Calculated properties

## low-density a-InGaZnO4 model with ρ = 5.24 g·cm⁻³, Ga atom (bonded to 4 O; 2.83 Å from the defect) at interstitial H (charge -1; as H on metal; nearest metals Zn at 1.8 Å, In at 1.9 Å, In at 2.8 Å, Ga at 2.8 Å and In at 3.1 Å)
HSE06 on r²SCAN geometries results
remark: such values missed their lab check; a learned potential made the glass; usually not the lowest form at this charge
⁷¹Ga quadrupolar coupling constant C_Q: 16.9 MHz

## non-crystalline In–Ga–Zn oxide with [In]:[Ga]:[Zn] = 1:3:2, Ga atom (bonded to 4 O; 3.06 Å from the defect) at an O vacancy holding two H (charge +2; as one H on metal and a hydroxyl; the missing O was bonded to 2 In and 1 Ga; nearest metals Ga at 1.9 Å, In at 2.1 Å, In at 2.2 Å, Ga at 3.2 Å and Ga at 3.2 Å)
DFT (r2SCAN) results
remark: such values missed their lab check; a learned potential made the glass
⁷¹Ga quadrupolar coupling constant C_Q: 23.2 MHz
η (EFG): 0.81

## non-crystalline In–Ga–Zn oxide with [In]:[Ga]:[Zn] = 2:2:1, Ga atom (bonded to 4 O; 3.80 Å from the defect) at interstitial H (charge +1; as a hydroxyl; nearest metals In at 2.6 Å, In at 2.8 Å, In at 2.9 Å, In at 3.0 Å and Ga at 3.1 Å)
DFT (r2SCAN) results
remark: such values missed their lab check; a learned potential made the glass
⁷¹Ga quadrupolar coupling constant C_Q: 19.0 MHz
η (EFG): 0.44

## amorphous indium gallium oxide with an atomic In:Ga ratio of 1:2, Ga atom (bonded to 4 O at 1.82 to 1.92 Å) (the lower in coupling of 2 such), defect-free quenched configuration #2
LAK on r²SCAN geometries results
remark: such values missed their lab check; a learned potential made the glass
⁷¹Ga quadrupolar coupling constant C_Q: -12.5 MHz

## non-crystalline In–Ga–Zn oxide with [In]:[Ga]:[Zn] = 1:2:1, Ga atom (bonded to 4 O; 2.55 Å from the defect) (the lower in coupling of 2 such) at interstitial H (charge +1; as a hydroxyl; nearest metals Ga at 2.5 Å, Ga at 2.5 Å, In at 2.6 Å, Ga at 2.9 Å and Ga at 3.3 Å)
DFT (r2SCAN) results
remark: such values missed their lab check; a learned potential made the glass
⁷¹Ga quadrupolar coupling constant C_Q: -16.9 MHz
η (EFG): 0.28

## amorphous indium gallium oxide with an atomic In:Ga ratio of 1:1, Ga atom (bonded to 5 O at 1.85 to 2.01 Å), defect-free quenched configuration #2
r²SCAN with semicore states results
remark: such values missed their lab check; a learned potential made the glass
⁷¹Ga quadrupolar coupling constant C_Q: -17.4 MHz

## amorphous Ga2O3, Ga atom (bonded to 4 O; 3.22 Å from the defect) at interstitial H (charge -1; as H on metal; nearest metals Ga at 1.5 Å, Ga at 3.0 Å, Ga at 3.1 Å, Ga at 3.1 Å and Ga at 3.2 Å)
LAK on r²SCAN geometries results
remark: such values missed their lab check; a learned potential made the glass; usually not the lowest form at this charge
⁷¹Ga quadrupolar coupling constant C_Q: 28.9 MHz